DFT results

Calculations on MgHf2Pd3 in P-3m1, #164 with r2SCAN yield a states at the Fermi level of 0.59 per eV per atom. With r2SCAN, we obtain for BaSn3 in P63/mmc, #194 a states at the Fermi level of 0.40 per eV per atom.